Computed values

crystal, method, remark, κ at room temperature in the Allen-Feldman model [W/m·K], thermal diffusivity α at room temperature [mm²/s]
amorphous Sb44S56, r2SCAN+rVV10, a learned potential made the glass; this method failed its lab check; its conductivities tend to be low, 0.207, 0.152
amorphous Sn62Ge16In11Zn11 oxide, r2SCAN+rVV10, a learned potential made the glass; this method failed its lab check; its conductivities tend to be low, 0.760, 0.311
glassy Hf0.82Ta0.18O2.09, r2SCAN+rVV10, a learned potential made the glass; this method failed its lab check; its conductivities tend to be low, 0.815, 0.323
amorphous Zr61Hf39 oxide, r2SCAN+rVV10, a learned potential made the glass; this method failed its lab check; its conductivities tend to be low, 0.933, 0.368